Computed values

With DFT-r2SCAN, we obtain for Pr2InGe2 in P4/mbm a formation energy of -0.84 eV/atom.
Calculations on titanium aluminum germanide (Ti₄AlGe₇) in I4̄m2, tetragonal with DFT-PBEsol yield a formation energy of -0.54 eV/atom.
Calculations on Y₃HfGa₁₂ intermetallic in P4/mmm, tetragonal with DFT-r2SCAN yield a formation energy of -0.50 eV/atom.
Calculations on yttrium vanadium boride (YVB₄) in Pbam, orthorhombic with r²SCAN+rVV10 yield a formation energy of -0.78 eV/atom.
With HSE06+D3, we obtain for silver cadmium aluminum telluride (AgCd₂AlTe₄) in I4̄2m, tetragonal a formation energy of -0.43 eV/atom.
With r²SCAN+rVV10, we obtain for Ba7AgGa5Se15 in P31c a formation energy of -1.58 eV/atom.
With DFT-r2SCAN, we obtain for hafnium aluminum nitride (Hf₃Al₂N) in P4₁32, cubic a formation energy of -0.92 eV/atom.
With DFT-r2SCAN, we obtain for HfAu₂ intermetallic in I4/mmm, tetragonal a formation energy of -0.60 eV/atom.
With r²SCAN+D4, we obtain for Ta2Te in P4/nmm a formation energy of -0.26 eV/atom.
Calculations on Sr3B2S6 in C2/c with r²SCANh yield a formation energy of -1.64 eV/atom.
Calculations on thorium nickel silicide (ThNiSi₂) in Cmcm, orthorhombic with DFT-r2SCAN yield a formation energy of -0.86 eV/atom.
Calculations on WBiBaKO₆ in F4̄3m, cubic with r²SCAN+rVV10 yield a formation energy of -2.34 eV/atom.